DFT results

| compound | symmetry | method | result |
|---|---|---|---|
| CsAg2SbCl6 | R3, #146 | r2SCAN+rVV10 | m_h* (ab plane) 2.1 m_e; hole eff. mass (c direction) 1.4 m_e |
| intermetallic Sc2In3Ga3 | Pmmm, #47 | r²SCAN | per-atom electron population of the occupied Sc(3d) states 2.0; occupied Sc 3d band center relative to the Fermi level -1.97 eV; per-atom electron population of the occupied In(5s) states 1.0; occupied In 5s band center relative to the Fermi level -5.93 eV; per-atom electron population of the occupied In(5p) states 2.0; occupied In 5p band center relative to the Fermi level -3.83 eV |